DFT results

Formula, Symmetry, Theory, Result
monoclinic Bi10Cu12GdS36ScSr12, Pm, DFT-r2SCAN, density 5.46 g/cm³; cohesive energy 4.04 eV/atom
orthorhombic calcium scandium thorium oxide Ca3Sc8ThO16, Pmn21, DFT-r2SCAN, density 4.81 g/cm³; energy above competing phases 63 meV/atom; cohesive energy 6.82 eV/atom; states at Fermi level 0.17 per eV per atom
orthorhombic silver indium telluride Ag2InTe3, Imm2, DFT-r2SCAN, density 5.99 g/cm³; energy above competing phases 47 meV/atom; cohesive energy 2.72 eV/atom; states at Fermi level 0.51 per eV per atom
orthorhombic AsIn3Se3, Pmm2, r²SCAN+rVV10, density 5.33 g/cm³; energy above competing phases 19 meV/atom; cohesive energy 3.29 eV/atom
orthorhombic barium magnesium sulfide Ba2MgS3, Pnma, DFT-r2SCAN, density 3.91 g/cm³; energy above competing phases 12 meV/atom; cohesive energy 4.60 eV/atom
tetragonal Sm-Co-Ga compound SmCoGa5, P4/mmm, DFT-r2SCAN, density 7.62 g/cm³; energy above competing phases 6 meV/atom; states at Fermi level 0.26 per eV per atom
Hg4Cd30Te, C2/m, r²SCAN+rVV10, density 9.15 g/cm³; energy above competing phases 54 meV/atom; cohesive energy 1.28 eV/atom; states at Fermi level 0.31 per eV per atom
rhombohedral strontium platinum selenide Sr5PtSe4, R-3m, r²SCAN+rVV10, density 5.25 g/cm³; energy above competing phases 55 meV/atom; cohesive energy 4.68 eV/atom